We ran SevenNet-l3i5+D3(BJ) (machine-learned potential) on a neutral Ti vacancy in Hf2ZrTi2S10 [P-3m1] (45-atom cell, from the pure elements) (remark: doubtful) and found that its defect formation energy is 5.25 eV. We ran vdW-DF2 on a neutral H interstitial in Ta2V2CN3 [P3m1] (32-atom cell, from the pure elements) (remark: doubtful: it includes the strain energy of another functional's geometry) and found that its defect formation energy is 0.04 eV. We ran r2SCAN+D3(BJ)-ATM on the (010) surface of Sr2ZnGeN [P21/m] (5.6 Å film) and found that its work function is 2.61 eV. We ran PET-OMAD-S (machine-learned potential) on tetragonal HfTiZr6Pd4 intermetallic [I4mm, tetragonal] and found that its bulk modulus is 125 GPa.